{"formula": "tetragonal Pt₅Mn", "sg": "P4/mmm, No. 123", "xc": "DFT (PBEsol)", "remark": "not the ground state; without LO-TO splitting", "highest optical phonon frequency at Γ [cm-1]": 257}
{"formula": "NaYO2", "sg": "P63/mmc", "case": "-2% uniaxial strain along [11-20]", "xc": "DFT (PBEsol)", "remark": "without LO-TO splitting", "highest optical phonon frequency at Γ [cm-1]": 527}
{"formula": "rhombohedral Y₂CS", "sg": "R3m, No. 160", "xc": "DFT (PBEsol)", "volume per atom [A^3/atom]": 18.5}
{"formula": "hexagonal Ga₂Mg₃Ca₃", "sg": "P6̄2m, No. 189", "xc": "DFT (PBEsol)", "bulk modulus B0 [GPa]": 35}
{"formula": "trigonal In₃As₂Sb", "sg": "P31m, No. 157", "xc": "PET-OMat-S (machine-learned potential)", "remark": "without LO-TO splitting", "highest optical phonon frequency at Γ [cm-1]": 205}
{"formula": "orthorhombic MoGeSi", "sg": "Cmmm, No. 65", "xc": "PET-OMat-S (machine-learned potential)", "bulk modulus B0 [GPa]": 177}
{"formula": "tetragonal ZnYCa", "sg": "I4mm, No. 107", "xc": "r2SCAN+SOC", "volume per atom [A^3/atom]": 28.2}
{"formula": "BaHfP2O8", "sg": "P-3m1", "case": "-1.5% biaxial strain in the (0001) plane", "xc": "DFT (PBEsol)", "remark": "without LO-TO splitting", "highest optical phonon frequency at Γ [cm-1]": 1202}